First-principles data

PBEsol on r2SCAN geometries predicts that Li migration by the vacancy mechanism in IrO2 in P42/mnm (on Ir's site, paired with a vacancy of Ir) (remark: not checked against measurements; a structure wasn't relaxed in its final electronic state) has a binding energy of the solute–vacancy pair (positive values mean binding) of 0.02 eV. optB86b-vdW on r2SCAN geometries gives W diffusion via vacancies in orthorhombic IrSi (iridium monosilicide) in Pnma (Ir sublattice, paired with V_Ir, lattice parameters b < a < c) (remark: not checked against measurements) a binding energy of the solute–vacancy pair (positive values mean binding) of 0.10 eV. optB86b-vdW on r2SCAN geometries predicts that Ir diffusion via vacancies in cubic TaC (tantalum monocarbide) in Fm-3m (replacing carbon, with a carbon-site vacancy as its partner) (remark: not checked against measurements) has a binding energy of the solute–vacancy pair (positive values mean binding) of 0.14 eV. PBEsol on r2SCAN geometries gives Sc migration by the vacancy mechanism in NbB2 in P6/mmm (on Nb's site, paired with a vacancy of Nb) (remark: not checked against measurements) a binding energy of the solute–vacancy pair (positive values mean binding) of 0.02 eV.